r2SCAN meta-GGA run on Pd6Ag2Ge in P-62m finished: ⟨ε2^inter⟩ (800–2500 nm) = 39
r2SCAN meta-GGA run on Mg2RuSn in P63/mmc finished: bandwidth of hyperbolic dispersion = 0.00 eV, ⟨ε2^inter⟩ (800–2500 nm) = 24
r2SCAN meta-GGA run on TiIn2 in Cmmm finished: Ti 3d projected DOS at the Fermi level (states/eV per Ti atom) = 1.00, In 5s projected DOS at the Fermi level (states/eV per In atom) = 0.034, In 5p projected DOS at the Fermi level (states/eV per In atom) = 0.12
r2SCAN meta-GGA run on Gd6Al2SiS14 in P3 finished: ΔE_hull = 0.0 meV/atom, atomisation energy per atom = 5.30 eV per atom, ρ = 4.98 g/cm^3